First-principles data

We ran PBEsol on CaPbCuO3 (space group Imm2) (at 2.5 GPa) and found that its volume is 13.3 Å^3/atom.
We ran PBEsol on fluorite-type titanium hydride and found that its D(E) averaged from about 0.2 eV below to about 0.2 eV above E_F is 0.564 states/eV per atom and its Fermi velocity averaged over the Fermi surface is 1.942 10⁵ m/s.
We ran PBEsol on tetragonal Al2Sc3N5 (space group I4/mmm, tetragonal) (remark: doubtful: it includes the strain energy of another functional's geometry) and found that its ΔE_f is -1.73 eV atom⁻¹.
Measurements on SrTiO3 (cubic perovskite, Pm-3m) find a band gap of 3.2 eV. When rhombohedral SrTiO3 (STO) (space group R3m, rhombohedral) is calculated with GW (G0W0@LDA), the calculated electronic band gap is 3.48 eV.
When tetragonal ZrHf3C2N2 (space group I4/mmm, tetragonal) (-2.25% biaxial strain parallel to (001)) is calculated with r2SCAN, the D(E) averaged from about 0.2 eV below to about 0.2 eV above E_F is 0.203 states/eV per atom and the mean biaxial stress (tension positive) is -16.39 GPa.
When trigonal MgPbSSe (space group P3m1, trigonal) is calculated with PBE, the mass density is 4.574 g/cm3, the average nearest-neighbor distance is 2.640 angstrom, the length of lattice vector a is 4.302 angstrom, the c is 23.27 angstrom and the mean distance between the magnesium site and the 4 closest atoms is 2.591 angstrom.
When tetragonal SbO2 (diantimony tetroxide) (space group I4_1/amd, tetragonal) is calculated with r2SCAN, the D(E) averaged from about 0.2 eV below to about 0.2 eV above E_F is 0.221 states/eV per atom.
We ran r2SCAN on hexagonal RhHfGe (space group P-62m, hexagonal) and found that its D(E) averaged from about 0.2 eV below to about 0.2 eV above E_F is 0.576 states/eV per atom.